Computed values

a-SiO₂ with an OH site density of 4.1 sites/nm², reaction O-H* + Hf(NMe2)4 → O-Hf(NMe2)3* + HNMe2 (Hf(NMe2)4 = tetrakis(dimethylamido)hafnium) at a full inhibitor layer of butanoic acid (bound by nPrCOOH + OH* → C4H7O2* + H2O; 3.4 per nm²), 1.45 nm² cell, gas at 10 Pa by transition-state theory on ωB97M-V//r2SCAN+rVV10 (remark: not checked against measurements; an unconfirmed saddle; one patch of a glass that a learned potential made; the slab has a lower form; with estimated vibrations) → Ea(from adsorbed state, 250 °C) in the Arrhenius rate law 1.12 eV, log10 of the first-order rate constant for reaction of the adsorbed species, in s⁻¹, at 250 °C -0.7, log10 of the backward rate constant (s⁻¹) at 250 °C 0.6, log10 of the probability of reaction per gas-surface collision at 250 °C -11.5
a-Ta₂O₅ with an OH site density of 4.7 sites/nm², reaction [C4H9O3P]H* + HfCl4 → [C4H9O3P]HfCl3* + HCl at a full inhibitor layer of butylphosphonic acid (bound by BuPO3H2 + OH* → PC4H10O3* + H2O; 4.7 per nm²), 1.27 nm² cell, gas at 10 Pa by transition-state theory on rev-vdW-DF2//r2SCAN+rVV10 (remark: not checked against measurements; one patch of a glass that a learned potential made; the slab has a lower form; with estimated vibrations) → Ea(from adsorbed state, 250 °C) in the Arrhenius rate law 1.03 eV, log10 of the first-order rate constant for reaction of the adsorbed species, in s⁻¹, at 250 °C 1.5, log10 of the probability of reaction per gas-surface collision at 250 °C -11.9
clean Ru(0001), reaction CHO2* + H2 → HCOOH + H* at a full inhibitor layer of HCOOH (bound by HCOOH → CHO2* + ½ H2; 7.6 per nm²), 1.57 nm² cell, gas at 10 Pa by transition-state theory on rev-vdW-DF2//r2SCAN+rVV10 (remark: r2SCAN+rVV10 missed its lab check on layers' densities and losses) → Ea(from adsorbed state, 250 °C) in the Arrhenius rate law 0.83 eV, log10 of the first-order rate constant for reaction of the adsorbed species, in s⁻¹, at 250 °C 4.6, log10 of the backward rate constant (s⁻¹) at 250 °C 12.1, log10 of the probability of reaction per gas-surface collision at 250 °C -9.3
amorphous HfO2 with 6.7 OH per nm², reaction O-H* + BuCHCH2 → O-(BuCHCH2·H)* (BuCHCH2 = 1-hexene), 1.19 nm² cell, gas at 10 Pa by transition-state theory on optB88-vdW//r2SCAN+rVV10 (remark: r2SCAN+rVV10 missed its lab check on sticking probabilities; one patch of a glass that a learned potential made) → Ea(from adsorbed state, 250 °C) in the Arrhenius rate law 1.61 eV, log10 of the first-order rate constant for reaction of the adsorbed species, in s⁻¹, at 250 °C -5.3, log10 of the one-way (forward) rate per site in s⁻¹ at 250 °C, with no reverse reaction -9.6
clean (100) surface of TiN, reaction phenol → OPh* + H* (by O-H scission, with the H going to the surface's N), 1.16 nm² cell, gas at 10 Pa by transition-state theory on r2SCAN+rVV10 (remark: this method missed its lab check on sticking probabilities) → Ea(from adsorbed state, 250 °C) in the Arrhenius rate law 0.02 eV, log10 of the first-order pre-exponential factor for reaction of the adsorbed species in s⁻¹ at 250 °C 12.6, log10 of the first-order rate constant for reaction of the adsorbed species, in s⁻¹, at 250 °C 12.4, log10 of the backward rate constant (s⁻¹) at 250 °C 9.5, log10 of the one-way (forward) rate per site in s⁻¹ at 250 °C, with no reverse reaction 4.4
a-TiO₂ with an OH site density of 4.1 sites/nm², reaction O-H* + HfCp2Cl2 → O-Hf(C5H5)2Cl* + HCl (HfCp2Cl2 = dichlorobis(cyclopentadienyl)hafnium), 1.46 nm² cell, gas at 10 Pa by transition-state theory on r2SCAN+rVV10 (remark: this method missed its lab check on sticking probabilities; a lower path may exist; one patch of a glass that a learned potential made; the saddle covers only part of the step) → Ea(from adsorbed state, 250 °C) in the Arrhenius rate law 0.67 eV, log10 of the first-order pre-exponential factor for reaction of the adsorbed species in s⁻¹ at 250 °C 12.7, log10 of the first-order rate constant for reaction of the adsorbed species, in s⁻¹, at 250 °C 6.2, log10 of the backward rate constant (s⁻¹) at 250 °C 7.8, log10 of the probability of reaction per gas-surface collision at 250 °C -0.5
clean Cu(111), reaction CoCp2 → C10H9Co* + H* (by C-H scission; CoCp2 = bis(cyclopentadienyl)cobalt), 0.88 nm² cell, gas at 10 Pa by transition-state theory on r2SCAN+rVV10 (remark: this method missed its lab check on sticking probabilities) → Ea(from adsorbed state, 250 °C) in the Arrhenius rate law 0.86 eV, log10 of the first-order pre-exponential factor for reaction of the adsorbed species in s⁻¹ at 250 °C 11.8, log10 of the first-order rate constant for reaction of the adsorbed species, in s⁻¹, at 250 °C 3.5, log10 of the backward rate constant (s⁻¹) at 250 °C 4.0, log10 of the probability of reaction per gas-surface collision at 250 °C -3.7
bare Mo(110), reaction Mo(CO)6 → Mo(CO)5* + CO* at a full inhibitor layer of aniline (bound by aniline → C6H6N* + ½ H2; 2.6 per nm²), 1.54 nm² cell, gas at 10 Pa by transition-state theory on r2SCAN+rVV10 (remark: not checked against measurements; with estimated vibrations) → Ea(from adsorbed state, 250 °C) in the Arrhenius rate law 1.19 eV, log10 of the first-order pre-exponential factor for reaction of the adsorbed species in s⁻¹ at 250 °C 9.0, log10 of the first-order rate constant for reaction of the adsorbed species, in s⁻¹, at 250 °C -2.5, log10 of the backward rate constant (s⁻¹) at 250 °C -3.4, log10 of the probability of reaction per gas-surface collision at 250 °C -14.9
Si(100)-(2×1):H with one H per dimer atom, reaction Si-H* + Ru(C6H6)(chd) → Si-Ru(C6H6)(chd·H)* (Ru(C6H6)(chd) = (benzene)(1,3-cyclohexadiene)ruthenium), 1.18 nm² cell, gas at 10 Pa by transition-state theory on HSE06-D3(BJ)//r2SCAN+rVV10 (remark: r2SCAN+rVV10 missed its lab check on sticking probabilities; a lower path may exist; with estimated vibrations) → Ea(from adsorbed state, 250 °C) in the Arrhenius rate law 1.31 eV, log10 of the first-order rate constant for reaction of the adsorbed species, in s⁻¹, at 250 °C -0.3, log10 of the backward rate constant (s⁻¹) at 250 °C 1.0, log10 of the one-way (forward) rate per site in s⁻¹ at 250 °C, with no reverse reaction -7.6
clean W(110), reaction [C8H17O3P]H* + HfCp(NMe2)3 → [C8H17O3P]Hf(C5H5)(NMe2)2* + HNMe2 (HfCp(NMe2)3 = (cyclopentadienyl)tris(dimethylamido)hafnium) at a full inhibitor layer of octylphosphonic acid (bound by OctPO3H2 → PC8H18O3* + ½ H2; 5.4 per nm²), less one molecule per cell,, 1.48 nm² cell, gas at 10 Pa by transition-state theory on r2SCAN+rVV10 (remark: not checked against measurements; from a constrained structure, not a true saddle; the reference layer relaxed to a lower form; with estimated vibrations) → Ea(from adsorbed state, 250 °C) in the Arrhenius rate law 7.24 eV, log10 of the first-order pre-exponential factor for reaction of the adsorbed species in s⁻¹ at 250 °C 8.2, log10 of the first-order rate constant for reaction of the adsorbed species, in s⁻¹, at 250 °C -61.5, log10 of the probability of reaction per gas-surface collision at 250 °C -75.2
a-Al₂O₃ with an OH site density of 7.2 sites/nm², reaction O-H* + Mo(NtBu)2(NMe2)2 → O-Mo(NtBu)2(NMe2)* + HNMe2 (Mo(NtBu)2(NMe2)2 = bis(tert-butylimido)bis(dimethylamido)molybdenum) at a full inhibitor layer of bis(dimethylamino)dimethylsilane (bound by SiMe2(NMe2)2 + H* → SiC4H12N* + C2H7N; 1.8 per nm²), 1.11 nm² cell, gas at 10 Pa by transition-state theory on optB88-vdW//r2SCAN+rVV10 (remark: not checked against measurements; an unconfirmed saddle; crowded by its periodic images; one patch of a glass that a learned potential made; the slab has a lower form; with estimated vibrations) → Ea(from adsorbed state, 250 °C) in the Arrhenius rate law 1.17 eV, log10 of the first-order rate constant for reaction of the adsorbed species, in s⁻¹, at 250 °C -1.8
AlN(0001) slab in which three of every four top aluminum atoms carry NH₂ and the fourth carries NH₃, reaction Hacac → C5H7O2* + H* (Hacac = acetylacetone (enol)), 1.00 nm² cell, gas at 10 Pa by transition-state theory on optB88-vdW//r2SCAN+rVV10 (remark: r2SCAN+rVV10 missed its lab check on sticking probabilities; from a constrained structure, not a true saddle; the polar slab has an unscreened field; with estimated vibrations) → Ea(from adsorbed state, 250 °C) in the Arrhenius rate law 0.63 eV, log10 of the first-order rate constant for reaction of the adsorbed species, in s⁻¹, at 250 °C 6.7, log10 of the backward rate constant (s⁻¹) at 250 °C 7.6, log10 of the one-way (forward) rate per site in s⁻¹ at 250 °C, with no reverse reaction 0.1